DFT results

HSE06 on r2SCAN geometries run on amorphous InGaZnO4 quenched at 3 K/ps, In atom (bonded to 6 O; 3.36 Å from the defect) at an O vacancy holding two H (charge +2; as one H on metal and a hydroxyl; the missing O was bonded to 2 In and 1 Ga; nearest metals Ga at 1.9 Å, In at 2.0 Å, In at 2.3 Å, Ga at 3.3 Å and Zn at 3.6 Å) (remark: such values missed their lab check, which had only other elements; a learned potential made the glass) finished: quadrupole coupling constant C_Q of ¹¹⁵In = -350 MHz